First-principles data

Calculations on monoclinic Ni₂P₅O₁₆ (space group P2/c) with r2SCAN+U yield a G-modulus of 33.6 GPa, an E-modulus of 81.1 GPa, a lateral contraction ratio ν of 0.20 and a universal anisotropy of 0.66. With r²SCAN, we obtain for tetragonal ordered FeGa₀.₅Al₀.₅ (space group P4/mmm) a G-modulus of 82.2 GPa, an E-modulus of 207 GPa and a mass density of 6.76 g cm⁻³. With r²SCAN, we obtain for Co2NiInN (space group P4/mmm) a G-modulus of 55.2 GPa, an E-modulus of 152 GPa and a universal anisotropy of 2.7. With r2SCAN+U, we obtain for monoclinic TbVO₃ (space group P2₁/c) a G-modulus of 94.8 GPa, an E-modulus of 246 GPa, a lateral contraction ratio ν of 0.30, a mass density of 7.58 g cm⁻³, an incompressibility K of 201 GPa and a universal anisotropy of 0.16. Calculations on MgAg4Ga4 (space group C2/m) with r²SCAN yield a G-modulus of 13.6 GPa, an E-modulus of 38.3 GPa, a lateral contraction ratio ν of 0.41 and a universal anisotropy of 1.4. Calculations on La2HfPt3Ge4 (space group P-4m2) with r²SCAN yield a G-modulus of 29.7 GPa, an E-modulus of 82.7 GPa, a lateral contraction ratio ν of 0.39 and a universal anisotropy of 0.87. With r2SCAN+U, we obtain for monoclinic CaMn₅O₇ (space group P2₁/m) a G-modulus of 55.0 GPa, an E-modulus of 144 GPa, a lateral contraction ratio ν of 0.31, a mass density of 4.86 g cm⁻³, an incompressibility K of 126 GPa and a universal anisotropy of 0.26. Calculations on cubic YNi₄Au₃O₁₂ (space group Im3̄) with r2SCAN+U yield a G-modulus of 74.4 GPa, an E-modulus of 198 GPa and a universal anisotropy of 0.14. Calculations on Fe3RhO (space group Pm-3m) with r²SCAN yield a G-modulus of 10.0 GPa, an E-modulus of 29.4 GPa and a universal anisotropy of 0.94. With r²SCAN, we obtain for La6RuRhIn2 (space group R-3) a G-modulus of 17.2 GPa, an E-modulus of 46.2 GPa and a universal anisotropy of 0.19. Calculations on monoclinic perovskite LaVO₃ with r2SCAN+U yield a G-modulus of 86.7 GPa, an E-modulus of 224 GPa, a lateral contraction ratio ν of 0.29, an incompressibility K of 176 GPa, a universal anisotropy of 0.20 and a Pugh's ratio B/G of 2.05. Calculations on monoclinic PtAuSbO₆ (space group C2/c) with r²SCAN yield a G-modulus of 58.0 GPa, an E-modulus of 150 GPa, a lateral contraction ratio ν of 0.29, a mass density of 9.04 g cm⁻³, an incompressibility K of 94.3 GPa and a universal anisotropy of 2.3.